Calculated properties

formula	method	remark	stretched Ru-C bond length in the TS geometry (bond breaking) [angstrom]	imaginary frequency of the transition state (magnitude, rigid slab) [cm^-1]	q<sub>ads</sub>(TS), net Bader charge [e]	zero-point energy correction to the forward activation energy [eV]
reaction Ru(C2H5)Cp(CO)* → Ru(C2H5)(Cp)* + CO* on Ru(10-15)	rev-vdW-DF2	the barrier may be far too high, as the path may not begin at the reactant's lowest pose	2.45	177	-0.72	-0.03